{"formula": "1L-GeTe in the SnS-type phase", "case": "structural relaxation initialized in a polar state", "xc": "r²SCAN+rVV10", "remark": "not checked against measurements", "shortest Ge-Te distance (Ge with 5 neighbors) [Å]": 2.71, "longest Ge-Te distance (Ge with 5 neighbors) [Å]": 3.31}